{"compound": "a shorted capacitor of polar (Pca21) Hf0.5Zr0.5O2 (001) between Ti-ended TiN(111) electrodes", "system": "8 cation planes thick, ordered alloy, rock-salt TiN strained to fit the film, abrupt single-domain model, polarization counted from cubic fluorite, with Mo in place of the metal of the electrode's first plane at its top interface, polarized toward the top interface", "method": "r²SCAN+rVV10", "remark": "the same calculation in HSE06 missed its lab check", "electron barrier (interface that the polarization points away from) [eV]": 0.98, "electron barrier (interface that the polarization points toward) [eV]": 1.95, "hole barrier (interface that the polarization points away from) [eV]": 3.64, "hole barrier (interface that the polarization points toward) [eV]": 2.68}